Simulation summary

Al2Ga2RhRu3Ta4 (Imm2) by r²SCAN => mean interatomic distance between ruthenium and its 11 nearest neighbouring atoms 2.754 Å